DFT results

ErLu2Fe9 [R-3m] by r2SCAN meta-GGA (remark: 4f moments left out) => largest site-resolved magnetic moment 2.67 Bohr magnetons, μ_0M_s 1.25 T, absolute value of the spin polarization at EF 51 %, ferromagnetic stabilization energy relative to the lowest competing magnetic order 85 meV per magnetic atom
AlTa11N12 [R32] by r2SCAN meta-GGA (remark: the magnetic order is undecided) => largest site-resolved magnetic moment 0.05 Bohr magnetons, μ_0M_s 0.05 T, absolute value of the spin polarization at EF 49 %
Co6Sn2B [Fm-3m] by r2SCAN meta-GGA => largest site-resolved magnetic moment 1.03 Bohr magnetons, μ_0M_s 0.00 T, absolute value of the spin polarization at EF 0.00 %, ferromagnetic stabilization energy relative to the lowest competing magnetic order -12 meV per magnetic atom
BiIn2Te4 [I4/m] by r2SCAN+rVV10 => largest site-resolved magnetic moment 0.43 Bohr magnetons, μ_0M_s 0.00 T, ferromagnetic stabilization energy relative to the lowest competing magnetic order -5 meV per magnetic atom
PtZn15Sn16Sb16P16 [P1] by r2SCAN+rVV10 => largest site-resolved magnetic moment 0.25 Bohr magnetons, μ_0M_s 0.00 T, ferromagnetic stabilization energy relative to the lowest competing magnetic order -34 meV per magnetic atom
YZr2Sn [P4/mmm] by r2SCAN meta-GGA => largest site-resolved magnetic moment 0.42 Bohr magnetons, μ_0M_s 0.00 T, absolute value of the spin polarization at EF 0.00 %, ferromagnetic stabilization energy relative to the lowest competing magnetic order -9 meV per magnetic atom
zircon-type DyCrO4 by HSE06 hybrid DFT (remark: 4f moments left out) => largest site-resolved magnetic moment 0.77 Bohr magnetons, μ_0M_s 0.15 T, ferromagnetic stabilization energy relative to the lowest competing magnetic order 1 meV per magnetic atom [expt.: DyCrO4 (scheelite, I41/a): ordered moment 9.67 μB (for Dy, 1.2 K, neutron powder diffraction)]
Y3MoO7 [C2221] by r2SCAN+U (remark: the magnetic order is undecided) => largest site-resolved magnetic moment 0.53 Bohr magnetons, μ_0M_s 0.08 T, ferromagnetic stabilization energy relative to the lowest competing magnetic order 0.0 meV per magnetic atom
ZrMnSi [Pnma] by r2SCAN meta-GGA => largest site-resolved magnetic moment 3.23 Bohr magnetons, μ_0M_s 0.00 T, absolute value of the spin polarization at EF 0.00 %, ferromagnetic stabilization energy relative to the lowest competing magnetic order -71 meV per magnetic atom
Ag8Hg8CoSb7Se16 [P1] by r2SCAN+rVV10 => largest site-resolved magnetic moment 2.36 Bohr magnetons, μ_0M_s 0.00 T, absolute value of the spin polarization at EF 0.00 %, ferromagnetic stabilization energy relative to the lowest competing magnetic order -5 meV per magnetic atom
Y3Fe2Si3 [Cmcm] by r2SCAN meta-GGA => largest site-resolved magnetic moment 2.36 Bohr magnetons, μ_0M_s 0.00 T, absolute value of the spin polarization at EF 0.00 %, ferromagnetic stabilization energy relative to the lowest competing magnetic order -54 meV per magnetic atom
UFe2SiC [Cmcm] by r2SCAN meta-GGA => largest site-resolved magnetic moment 1.87 Bohr magnetons, μ_0M_s 0.00 T, absolute value of the spin polarization at EF 0.00 %, ferromagnetic stabilization energy relative to the lowest competing magnetic order -32 meV per magnetic atom